First-principles data

## MgZn4Se5 in I-4, neutral Se vacancy (next to 1 Mg and 3 Zn), 30-atom cell, from the pure elements
MACE-MPA-0+D3(BJ) (machine-learned potential) results
defect formation enthalpy ΔH_f: 3.71 eV

## La2GeS5 in Pbam, orthorhombic, neutral point defect Li_i, 32-atom simulation cell, with respect to the elemental phases
r2SCAN+rVV10 results
remark: doubtful: a reported test of magnetic order or of stability may not show what is said of it
defect formation enthalpy ΔH_f: -1.71 eV

## KCr5S8 (potassium chromium sulfide) in C2/m, monoclinic, neutral point defect V_S (site 2 of 4), 28-atom simulation cell, with respect to the elemental phases
PBEsol results
remark: not the ground state
defect formation enthalpy ΔH_f: 3.22 eV

## Mg2Co3Ga intermetallic in R-3m, rhombohedral, neutral point defect Mg_Ga, 24-atom simulation cell, with respect to the elemental phases
AM05 results
remark: doubtful: it includes the strain energy of another functional's geometry
defect formation enthalpy ΔH_f: 1.48 eV

## OsRb2O2F4 in C2/m, monoclinic, neutral point defect V_F, 36-atom simulation cell, with respect to the elemental phases
PBEsol results
defect formation enthalpy ΔH_f: 4.05 eV

## RuCo2PtAl4 in R-3m, neutral Al-on-Pt antisite, 32-atom cell, from the pure elements
HSE06 results
remark: doubtful: it includes the strain energy of another functional's geometry
defect formation enthalpy ΔH_f: 2.94 eV

## CaPt7Sb2P2 in I4/mmm, neutral Sb-on-Pt antisite (6-fold site), 24-atom cell, from the pure elements
r2SCAN results
defect formation enthalpy ΔH_f: 2.20 eV

## Rb2NiAs2 in Cmcm, neutral Rb vacancy (16-fold site), 30-atom cell, from the pure elements
LDA results
remark: doubtful: it includes the strain energy of another functional's geometry
defect formation enthalpy ΔH_f: 1.45 eV